Calculations on Cu2InGaO4 (#12) with PBEsol yield a G_VRH of 47.90 GPa, a Young's modulus (Voigt–Reuss–Hill average) of 129.8 GPa, a VRH Poisson's ratio of 0.354, an aggregate compressional wave velocity VP of 5.780 km/s and a transverse wave speed cT in a polycrystalline solid of 2.744 km/s. Calculations on CsAlHf2S5O (#38) with SevenNet-l3i5 (machine-learned potential) yield a G_VRH of 30.37 GPa, a Young's modulus (Voigt–Reuss–Hill average) of 78.06 GPa, a VRH Poisson's ratio of 0.285, an aggregate compressional wave velocity VP of 4.571 km/s, a transverse wave speed cT in a polycrystalline solid of 2.505 km/s and a Debye characteristic temperature from elastic data of 289.1 K. With r2SCAN, we obtain for HfS2 (Fd-3m) a G_VRH of 33.30 GPa, a Young's modulus (Voigt–Reuss–Hill average) of 81.57 GPa, a second-order elastic constant C11 of 81.41 GPa, a second-order elastic constant C12 of 33.41 GPa and a second-order elastic constant C44 of 41.47 GPa. Calculations on TaCu (#221) with PET-OMat-S (machine-learned potential) yield a G_VRH of 25.50 GPa, a Young's modulus (Voigt–Reuss–Hill average) of 73.13 GPa, an energy difference ΔE with respect to the P63/mmc phase of -428.0 meV per atom and a VRH Poisson's ratio of 0.434.